Simulation summary

The initial uptake of PH3 with no inhibitor on Si(100)-(2×1), with one H on each dimer atom versus amorphous SiO2 with 4.1 OH per nm² (precursor at 10 Pa) was studied in transition-state theory on ωB97M-V//r2SCAN+rVV10 (no better than guessing on published processes) (remark: r2SCAN+rVV10 missed its lab check on sticking probabilities; first steps on ideal surfaces, not a film's selectivity; one patch of a glass that a learned potential made; the limits are for a further step that takes 1 s or no time; the slab has a lower form; this approach missed its lab check on selectivity), where its lower limit on log10 of the uptake rate on H-terminated Si normalized to that on SiO2 at 400 °C equals 4.0, its lower limit on log10 of the uptake rate on H-terminated Si normalized to that on SiO2 at 500 °C equals 3.2, its lower limit on log10 of the uptake rate on H-terminated Si normalized to that on SiO2 at 600 °C equals 1.6, its high end of the range of log10(rate of uptake on Si with H termination / rate on SiO2) at 400 °C equals 6.9, its high end of the range of log10(rate of uptake on Si with H termination / rate on SiO2) at 500 °C equals 7.3 and its high end of the range of log10(rate of uptake on Si with H termination / rate on SiO2) at 600 °C equals 7.1.